Simulation summary

r²SCAN run on InGaZnO₄ in P2/m, No. 10, Hg dopant on a Ga site, Ga/Zn row ordering, q = -1 (remark: such values missed their lab check, which had only other elements) finished: ΔEB(Ga 2p) w.r.t. perfect bulk (initial-state approx., 1 atom, 3.2 Å from defect center) = -0.61 eV, initial-state Zn 2p core-level shift (CLS) in binding energy vs. pristine bulk, mean over 2 atoms 3.2 Å from the defect centre = -0.56 eV, ΔEB(Zn 2p) w.r.t. perfect bulk (initial-state approx., 1 atom, 3.3 Å from defect center) = -0.38 eV, initial-state Zn 2p core-level shift (CLS) in binding energy vs. pristine bulk, mean over 3 atoms 3.4 Å from the defect centre = -0.41 eV, initial-state Ga 2p core-level shift (CLS) in binding energy vs. pristine bulk, mean over 2 atoms 3.4 Å from the defect centre = -0.46 eV, ΔEB(In 3d) w.r.t. perfect bulk (initial-state approx., 1 atom, 3.7 Å from defect center) = -0.29 eV
ωB97M-V/SMD//B3LYP-D4 run on first transition state in the aqueous cleavage of the Si-Si bond of Si(OH)2-Si on an edge of a ten-atom cage cut from silicon and capped with H, as on a (100) face (a cluster model of silicon) by water, 3 further explicit waters, in pure water, direct path with no adduct; at this point: Si-O forms, Si-Si breaks and H transfer finished: Wiberg bond index of the Si–Si bond to the leaving group = 0.19, IAO atomic charge at the Si centre = 1.49 e, partial charge on the leaving silicon from intrinsic atomic orbital analysis = -0.41 e, WBI(Si–O, forming) = 0.58
ωB97M-V//ωB97X-D3(BJ) run on the gas-phase dissociation WCl5(OMe2)⁺ → WCl4(OMe2)⁺ + Cl (remark: not checked against measurements; far from the other functionals) finished: D(0 K) = 1.94 eV
r2SCAN+rVV10 run on 180° domain wall on the (101̄0) plane in wurtzite SiC, IDB* zigzag inversion domain boundary, -4% biaxial strain perpendicular to the c axis (remark: not checked against measurements) finished: wall energy = 572.4 mJ/m², polarization change across the domain wall = 420.6 μC/cm2
B3LYP-D4/C-PCM run on second transition state in the aqueous cleavage of the Si-N bond of Si(OSi(OH)3)(OH)2-NHSiH3 (a cluster model of nitride with silica on it) by HF, 3 further explicit waters, etchant at 1 mol/L, associative path; at this point: Si-N breaks finished: interatomic distance r(Si-N) for the bond to the departing group = 2.449 angstrom, absolute value of the imaginary frequency = 167 1/cm
LAK on r2SCAN geometries run on amorphous multicomponent oxide with In, Ga and Zn cations in a mole ratio of 3:1:2, In atom (with a share of the trapped electrons; neighbours O at 2.14, 2.18 and 2.28 Å; nearest metal Zn at 2.88 Å; 1.65 Å from the defect) at an O vacancy (charge 0; the missing O was bonded to 1 In and 3 Zn; nearest metals In at 1.7 Å, Zn at 2.0 Å, Zn at 2.3 Å, Zn at 2.5 Å and Zn at 3.4 Å) (remark: such values missed their lab check, which had only other elements; a learned potential made the glass; it may ionize in a larger cell) finished: ¹¹⁵In nuclear quadrupole coupling constant (C_Q) = 300 MHz, quadrupole asymmetry parameter η = 0.65
HSE06 on r2SCAN geometries run on amorphous In-Ga-Zn oxide (In:Ga:Zn = 4:1:1), O atom (bonded to 2 In and 1 Ga; 3.85 Å from the defect) at interstitial H (charge +1; as a hydroxyl; nearest metals In at 2.4 Å, In at 2.8 Å, In at 2.8 Å, In at 2.9 Å and Ga at 3.0 Å) (remark: such values missed their lab check; a learned potential made the glass) finished: electric quadrupole coupling constant C_Q of the O-17 nucleus = 6.18 MHz
PBEsol (partly with r2SCAN force constants) + T-matrix and Boltzmann transport run on wurtzite GaN in P6₃mc, No. 186, Er dopant on a Ga site, neutral, defect concentration 1 × 10²⁰ cm⁻³ (remark: the same calculation in r2SCAN missed its lab check; from a small supercell, whose images affect the defect strongly) finished: lattice thermal conductivity perpendicular to the c axis at 300 K = 96.0 W/m·K, lattice contribution to the thermal conductivity in the c direction at 300 K = 92.0 W/m·K
r²SCAN run on additional F atom in a-Ta₄N₅, ensemble average over cells (remark: not checked against measurements; an unconverged hop may be higher; a learned potential made the glass) finished: zero-point correction to the activation energy of permeation (from F2 gas) = 0.02 eV
transition-state theory on ωB97M-V//r2SCAN+rVV10 run on amorphous HfO₂ surface with an OH density of 6.7 nm⁻², reaction O-H* + HfCp2Me2 → O-Hf(C5H5)2Me* + CH4 (HfCp2Me2 = bis(cyclopentadienyl)dimethylhafnium) at a full inhibitor layer of acetic acid (bound by AcOH + OH* → C2H3O2* + H2O; 6.7 per nm²), less one molecule per cell,, 1.19 nm² supercell, gas pressure 10 Pa (remark: not checked against measurements; a surface atom is drawn up, over an unknown barrier; one patch of a glass that a learned potential made; with estimated vibrations) finished: Arrhenius activation energy of the gaseous product's desorption step, 250 °C = 0.16 eV, log10 of the desorption rate constant of the gaseous product in s⁻¹ at 250 °C = 11.4
r2SCAN+rVV10 run on Ti3 on S-deficient monolayer MoS₂ (freestanding, one S vacancy per 16 top S sites), most stable horizontal arrangement (remark: the program warned about an electronic state; the flat form isn't level) finished: minimum Ti–Ti distance within the cluster = 2.47 angstrom, shortest distance to a surface S atom = 2.35 angstrom, total Bader charge of the cluster = 2.19 e, cluster net spin magnetic moment from Hirshfeld analysis = 4.9 μ_B, adhesion energy of the cluster to the support, without cluster relaxation energy (positive = attractive) = 8.18 eV
DD-PBE0 on HSE06 geometries run on wurtzite ZnO, Ag dopant on a Zn site, charge +1, spin 1, about Cs symmetry, nucleus: Ag with 4 O at 2.08 to 2.13 Å, part of the defect and with the most spin finished: integrated spin magnetization in the atom's Voronoi volume = 0.603 electrons
RPBE//r2SCAN+rVV10 run on (100)-oriented Si₀.₅Ge₀.₅ with a 2×1 surface whose dimer atoms each carry one H, etch step H(g) → H (on the site's neighbour Si), with none of the surface's bonds parted (the first reaction of H• near the Si-Si back bond of (*Si)2SiH2; once the site has reacted with 1 H2), at a site with one Si that starts bonded to Si at 2.35, Si at 2.36, Si at 2.39 and Ge at 2.41 Å, 1.22 nm² cell (remark: not checked against measurements; one random arrangement of the alloy) finished: E(product) − E(separated reactants) = -0.69 eV
RPBE//rev-vdW-DF2 run on the reaction H2* → 2 H* on Mo(110) precovered with 2.7 CH2CHCH2 per nm², 1.12 nm² cell finished: ETS − EIS, with the adsorbed reactant as initial state = 0.01 eV, transition-state energy relative to the separately adsorbed products = 1.00 eV, apparent activation energy relative to the gas-phase reactant = -0.15 eV, TS energy shift, covered minus clean surface, gas-referenced = -0.02 eV
transition-state theory on ωB97M-V//r2SCAN+rVV10 run on hydroxylated (0001) surface of α-quartz SiO₂ with 9.7 geminal silanol groups nm⁻², etch step (*O)2Si(OH)2 + COF2(g) → (*O)2SiF(OH) + COF(OH)(g) (COF2 replacing OH), surface area of 1.44 nm² per cell (remark: r2SCAN+rVV10 missed its lab check on barriers) finished: log10 of the rate in s⁻¹ at which a free site reacts over the barrier with the gas at 1 Torr, 25 °C = -15.4, log10 of the rate in s⁻¹ at which a free site reacts over the barrier with the gas at 1 Torr, 250 °C = -8.8, log10 of the rate in s⁻¹ at which a free site reacts over the barrier with the gas at 1 Torr, 600 °C = -5.1, lg(k/s⁻¹) at 25 °C, reactant already adsorbed = -9.5, lg(k/s⁻¹) at 250 °C, reactant already adsorbed = -1.0, lg(k/s⁻¹) at 600 °C, reactant already adsorbed = 3.5
r2SCAN+rVV10 run on pristine ruthenium (0001) substrate, C atom (in C11H13Hf; bonded to H, 2 C and Hf, and to Ru of the surface; one of 2 alike) of reacted HfCp2Me2 (split into C11H13Hf (on Ru) and CH3 (on Ru)), 0.99 nm⁻² coverage (remark: other products may be lower) finished: C–H bond length = 1.13 angstrom, shortest C–C bond length = 1.42 angstrom, maximum C–C bond length = 1.43 angstrom, C–Hf bond length = 2.51 angstrom, bond length between adsorbate C and surface Ru = 2.45 angstrom, perpendicular height above the outermost heavy atom of the adsorbate-free substrate = 2.5 angstrom